First-principles data

Mn7GeN2 in P4/mmm, #123; r²SCAN; log moment slope with log volume: 0.76; hydrostatic bulk modulus: 106 GPa
Zr4Ni in P-1, #2; r²SCAN; shear modulus: 27.6 GPa; Young's modulus: 75.9 GPa; Poisson ratio: 0.38; density: 6.85 g/cm³; hydrostatic bulk modulus: 99.6 GPa; universal anisotropy index: 0.72